Simulation summary

crystal & case & method & remark & E$_{t}$ − E$_{v}$ (+1/0), a-Hf$_{0.5}$Zr$_{0.5}$O$_{2}$ [eV] \\
\hline
V_O defect in the interface region of a-Hf$_{0.5}$Zr$_{0.5}$O$_{2}$ on a-SiO$_{2}$ & at a depth of 1.2 Å in amorphous Hf$_{0.5}$Zr$_{0.5}$O$_{2}$ from interface 1 & DFT-r2SCAN & one site in one model; a metastable level in HSE06; the same calculation in HSE06 missed its lab check & 3.06 \\